According to hybrid DFT (HSE06), cubic BAs (F$\bar{4}$3m) has a distance from As to B (the 4 nearest B) of 2.06 Å and a stretching force constant between As and B (the 4 nearest B) of 8.9 eV/Å². According to DFT (PBEsol), As on P's site in zinc-blende BP (F-43m) (neutral) has a distance from As to B (the 4 nearest B) of 2.03 Å and a stretching force constant between As and B (the 4 nearest B) of 9.9 eV/Å².